{"compound": "amorphous Ga-Zn mixed oxide with a molar Ga-to-Zn ratio of 2:1", "system": "Ga atom (with a share of the trapped electrons; neighbours O at 1.84, 1.86 and 2.03 Å; nearest metal Ga at 2.37 Å; 1.58 Å from the defect) at an O vacancy (charge 0; the missing O was bonded to 3 Ga; nearest metals Ga at 1.6 Å, Ga at 1.7 Å, Zn at 3.4 Å, Zn at 3.4 Å and Ga at 3.5 Å)", "method": "r2SCAN meta-GGA", "remark": "such values missed their lab check; a learned potential made the glass; includes a lasting rearrangement of the glass", "⁷¹Ga QCC (C_Q) [MHz]": 31.1, "asymmetry η_Q of the quadrupole coupling tensor": 0.78}
{"compound": "amorphous oxide with a metal composition of In:Ga:Zn = 1:3:2", "system": "Ga atom (bonded to 5 O; 3.68 Å from the defect) at an O vacancy with one H 3.9 Å away (charge -1; as H on metal; the missing O was bonded to 1 Ga and 3 Zn; the metals nearest to the vacant site are Ga at 1.6 Å, Zn at 1.6 Å, Ga at 2.0 Å, Ga at 3.2 Å and Ga at 3.3 Å)", "method": "HSE06 on r2SCAN geometries", "remark": "such values missed their lab check; a learned potential made the glass; it may ionize in a larger cell; metals trap two of the electrons, and in HSE06 such forms are almost never as stable as charge +1", "⁷¹Ga QCC (C_Q) [MHz]": 36.9}